Computed values

1. Ti in place of one Si atom 4.6 Å below the Si-terminated NiSi2(111) surface: RPBE on rescaled rev-vdW-DF2 geometries (remark: the same calculation in rev-vdW-DF2 missed its lab check on pure metals) substitution energy (Ti taken from solid Ti, Si returned to solid Si) -0.51 eV
2. single Sb_Al defect 5.3 Å beneath the Al-terminated Al3Ta(110) surface: BEEF-vdW on rescaled rev-vdW-DF2 geometries (remark: the same calculation in rev-vdW-DF2 missed its lab check on pure metals) substitution energy (Sb taken from gaseous SbH3 minus 3/2 H2, Al returned to solid Al) 0.21 eV
3. substitutional W on the Rh site 3.3 Å below the Si-terminated (011) surface of MnP-type RhSi, axes b < a < c: RPBE on rescaled rev-vdW-DF2 geometries (remark: the same calculation in rev-vdW-DF2 missed its lab check on pure metals) substitution energy (W taken from solid W, Rh returned to solid Rh) 2.39 eV
4. Si-for-Mo substitution in amorphous MoN, mean over sites: RPBE on r2SCAN geometries (remark: not checked against measurements; a learned potential made the glass) substitution energy (against bulk Si and bulk Mo) 0.51 eV
5. I in place of one Si atom 0.4 Å below the Si-terminated ZrSi2(021) surface, axes c < a < b, I relaxes off the site: rev-vdW-DF2 (remark: this method missed its lab check on pure metals) substitution energy (I taken from gaseous HI minus ½ H2, Si returned to solid Si) -1.69 eV, segregation energy (from the like site 5.3 Å deep, negative if this site is favored) -3.57 eV
6. Sn in place of one Al atom 5.5 Å below the Al-terminated γ-TiAl(110) surface, indices of the four-atom cell: r2SCAN+rVV10 on rescaled rev-vdW-DF2 geometries (remark: the same calculation in rev-vdW-DF2 missed its lab check on pure metals; the slab may have a lower magnetic state) substitution energy (Sn taken from solid α-Sn, Al returned to solid Al) 0.22 eV
7. substitutional Sc at a site 2.1 Å below the Mo(110) surface: rev-vdW-DF2 (remark: this method missed its lab check on pure metals) substitution energy (Sc taken from solid Sc, Mo returned to solid Mo) -0.16 eV, segregation energy (from the like site 4.4 Å deep, negative if this site is favored) 0.08 eV
8. substitutional Sn at the Al site 2.2 Å below the Al/Ir-terminated IrAl(110) surface: BEEF-vdW on rescaled rev-vdW-DF2 geometries (remark: the same calculation in rev-vdW-DF2 missed its lab check on pure metals) substitution energy (Sn taken from solid α-Sn, Al returned to solid Al) 2.52 eV, segregation energy (from the like site 4.4 Å deep, negative if this site is favored) -0.37 eV
9. single Ni_Rh defect on a site 2.2 Å under the stepped (211) surface of Rh: BEEF-vdW on rescaled rev-vdW-DF2 geometries (remark: the same calculation in rev-vdW-DF2 missed its lab check on pure metals) substitution energy (Ni taken from ferromagnetic solid Ni, Rh returned to solid Rh) 0.06 eV, segregation energy (from the like site 4.5 Å deep, negative if this site is favored) -0.14 eV
10. nitrogen incorporated at one Si lattice site 2.5 Å beneath the Si-terminated (112) surface of WSi2 (tetragonal), N relaxes off the site: BEEF-vdW on rescaled rev-vdW-DF2 geometries (remark: the same calculation in rev-vdW-DF2 missed its lab check on pure metals; metastable, as a structure with a displaced host atom lies lower) substitution energy (N taken from gaseous NH3 minus 3/2 H2, Si returned to solid Si) 3.11 eV, segregation energy (from the like site 4.4 Å deep, negative if this site is favored) -1.12 eV
11. Cu_Pt in PtSi(011) (Si-terminated, site depth 4.0 Å), axes b < a < c: r2SCAN+rVV10 on rescaled rev-vdW-DF2 geometries (remark: the same calculation in rev-vdW-DF2 missed its lab check on pure metals) substitution energy (Cu taken from solid Cu, Pt returned to solid Pt) 1.56 eV
12. substitutional Ta at a site 1.9 Å below the Pd(100) surface: rev-vdW-DF2 (remark: this method missed its lab check on pure metals) substitution energy (Ta taken from solid Ta, Pd returned to solid Pd) -3.37 eV, segregation energy (from the like site 3.9 Å deep, negative if this site is favored) -0.22 eV
13. substitutional B at the Ni site 0.5 Å below the Ni/Si-terminated NiSi(111) surface, axes b < a < c, B relaxes off the site: BEEF-vdW on rescaled rev-vdW-DF2 geometries (remark: the same calculation in rev-vdW-DF2 missed its lab check on pure metals) substitution energy (B taken from gaseous BH3 minus 3/2 H2, Ni returned to ferromagnetic solid Ni) 0.85 eV, segregation energy (from the like site 4.0 Å deep, negative if this site is favored) -0.81 eV
14. single Mo_Si defect 2.7 Å beneath the Si-terminated IrSi(011) surface, axes b < a < c: rev-vdW-DF2 (remark: this method missed its lab check on pure metals; a whole plane shifted sideways, so it may depend on the slab's size) substitution energy (Mo taken from solid Mo, Si returned to solid Si) 1.98 eV
15. Ag_Rh in RhAl(110) (Al/Rh-terminated, site depth 0.2 Å): BEEF-vdW on rescaled rev-vdW-DF2 geometries (remark: the same calculation in rev-vdW-DF2 missed its lab check on pure metals) substitution energy (Ag taken from solid Ag, Rh returned to solid Rh) 1.20 eV, segregation energy (from the like site 4.3 Å deep, negative if this site is favored) -1.45 eV
16. Ta in place of one Si atom 4.4 Å below the Si-terminated C54-TiSi2(111) surface, axes a < b < c: rev-vdW-DF2 (remark: this method missed its lab check on pure metals; the clean surface is partly reconstructed) substitution energy (Ta taken from solid Ta, Si returned to solid Si) 1.53 eV